With HSE06 hybrid DFT, we obtain for the (100) Bi2RhY surface [P4/nmm] (4.5 Å film) (remark: doubtful: it includes the strain energy of another functional's geometry) a surface energy per unit area of 0.54 J m⁻².